DFT (r2SCAN) gives Cd4MgCa in P6/mmm, hexagonal a density of 5.99 g/cm³, an energy above competing phases of 21 meV/atom, a cohesive energy of 1.58 eV/atom and a states at Fermi level of 0.38 per eV per atom.
DFT (r2SCAN) gives SnSeS in P21/m, monoclinic (temperature: 600, doping: 20) a conductivity mass with 10²⁰ electrons per cm³ at 600 K of 0.47 mₑ, a complexity factor with 10²⁰ electrons per cm³ at 600 K of 5.7, a peak power factor with electrons at 600 K for 10 fs along the best axis of 60.3 μW/(cm K²), a conductivity mass with 10²⁰ holes per cm³ at 600 K of 0.92 mₑ, a complexity factor with 10²⁰ holes per cm³ at 600 K of 1.3 and a peak power factor with holes at 600 K for 10 fs along the best axis of 25.7 μW/(cm K²).
optB86b-vdW gives SnI2 in C2/m a volume of 41.2 Å³ per atom.
DFT (r2SCAN) gives InPt2La2 in P4/mbm, tetragonal a net moment of 0.00 μB per atom.